Simulation summary

| Crystal | Space group | Functional | Result |
|---|---|---|---|
| PtZn₂Zr | No. 216 | HSE | DOS near EF (about ±0.2 eV) 0.304 states/eV per atom; ⟨vF⟩ 4.273 10⁵ m/s |
| Al₃Ir₂La | No. 191 | r²SCAN | DOS near EF (about ±0.2 eV) 0.522 states/eV per atom; direction-averaged ωp 4.920 eV; intraband plasma frequency ωp (E ∥ ab) 3.136 eV; intraband plasma energy for polarisation parallel to the c axis 7.277 eV; directionally averaged resistivity–mean free path product 15.17 10⁻¹⁶ Ω m²; ρ0λ within the basal plane 31.41 10⁻¹⁶ Ω m² |